Calculated properties

Compound	Symmetry	Case	Functional	Remark	Result
gas-phase dissociation Te(iPr)Cl⁺ → Te(iPr)⁺ + Cl	-	-	ωB97M-V//ωB97X-D3(BJ)	not checked against measurements	fragmentation energy at 0 K 2.70 eV
non-crystalline Al2O3 carrying 7.2 OH per nm² of surface	-	surface O atom (bonded to 3 Al; accepting an H bond from O; 3.0 Å below the adsorbate-free surface's top heavy atom) beside intact adsorbed BF3, coverage 0.90 per nm²	r²SCAN on r²SCAN+rVV10 geometries	one small patch, and a learned potential made the glass; the surface is metastable, as it has a lower form; a bond of the surface opens	initial-state Bader charge of O (no core hole) -1.63 e; QTAIM charge of O in the presence of the core hole, including the hole's charge -0.94 e
near-interface C dangling bond with three Si back-bonds at Al2O3/4H-SiC(0001)	-	1.0 Å into the 4H-SiC from interface 2, the C face, (000-1), of 4H-SiC against Al2O3, total charge 0, reaction: C-H → bare C + H in a nearby bond	HISS	one path at one site in one model; the bonds that change differ from those named; the same calculation in HSE06 missed its lab check	Ea (forward) 3.30 eV
aqueous Si-O scission with NH3 as the etching species (SiF3-OSi(OH)3 cluster for SiO2)	-	3 further explicit waters, etchant at 1 mol/L, associative path	LC-ωPBE-D3(BJ)/SMD//B3LYP-D4	this method missed its lab check	ΔGRC relative to isolated reactants (T = 25 °C) 14.2 kJ mol⁻¹; Gibbs free energy of the first transition state (Si-N bond formation) relative to the separated reactants at 25 °C 30.0 kJ mol⁻¹; G(first intermediate, adduct) − G(separated reactants) at 25 °C -17.1 kJ mol⁻¹; G_rel(TS2) at 25 °C (Si–O bond making, isolated reactants = 0) 10.4 kJ mol⁻¹; relative Gibbs energy of the adduct INT2 (25 °C, separated reactants as zero) -16.3 kJ mol⁻¹; Gibbs free energy change for forming the third intermediate (adduct) from the isolated reactants at 25 °C 12.7 kJ mol⁻¹
layered hexagonal (held flat) Ga0.75Sc0.25N with Y on 12.5% of the cation sites	-	stress-free, one quasi-random Ga30Sc12Y6N48 cell	DFT (PBEsol)	not checked against measurements	energy relative to the wurtzite-type (B4) structure 166.9 meV per formula unit
titanium-doped ZrO2 in the polar Pca2_1 phase, Ti on 6.25% of cation sites	-	(001) film at +1% biaxial strain, one quasi-random Zr30Ti2O64 cell	r²SCAN+rVV10	-	effective coordination of Ti atoms 5.4; mean interatomic distance from Ti to its bonded neighbors 1.983 Å; effective coordination of Zr atoms 6.6; mean interatomic distance from Zr to its bonded neighbors 2.147 Å; effective coordination of O atoms 3.3; mean interatomic distance from O to its bonded neighbors 2.134 Å
gas-phase reaction e + RuF2Cl2 → RuFCl2 + F⁺ + 2e	-	-	PBE0-D3(BJ)//ωB97X-D3(BJ)	not checked against measurements; a ground state's spin is unsure	thermochemical onset at 0 K 20.52 eV
Ge(111):H	-	reaction GeH2(g) + H* → GeH3* (insertion in a surface bond) at a surface Ge atom, 1.25 nm² cell	HSE06-D3(BJ)//r²SCAN+rVV10	not checked against measurements	energy of adsorption before reaction, with negative values for bound states -0.91 eV; ΔE_rxn from the separated reactants to the product -2.45 eV
electron-attachment-induced cleavage of vapor-phase LaF3 into neutral LaF2 and the atomic fluorine anion	-	-	CCSD(T)//ωB97X-D3(BJ)	not checked against measurements	thermochemical onset at 0 K 3.32 eV
HfSiO4	I41/amd	Si on Hf's site, charge +1, spin 1/2, about C1 symmetry	DD-PBE0 on HSE06 geometries	a lower, rearranged state exists	total spin-up minus spin-down population of the Hf atoms -0.01 electrons; total spin-up minus spin-down population of the O atoms 1.03 electrons; total spin-up minus spin-down population of the Si atoms -0.02 electrons
monoclinic (P21/c) HfO2 with Sr on 9.38% of the cation sites and compensating vacancies on 4.69% of the O sites	-	stress-free, one quasi-random Hf29Sr3O61 cell	HSE06 on r²SCAN+rVV10 geometries	not checked against measurements; the polar phase is strongly distorted	highest occupied electronic level measured from that of the polar Pca2_1 structure, with energies lined up at the anions -0.17 eV; lowest unoccupied level relative to that of the polar Pca21 phase, aligned at the anions -0.43 eV
CuAu-ordered Ga0.5Al0.5As	-	Zn_{i}, an ordered alloy	DD-RSH-CAM	a lower state may be missing; a charge may not be stable; this method missed its lab check	E(2+/1+) - E_VBM 1.20 eV; E_CBM - E(2+/1+) 0.84 eV; E(1+/0) - E_VBM 1.38 eV; E_CBM - E(1+/0) 0.65 eV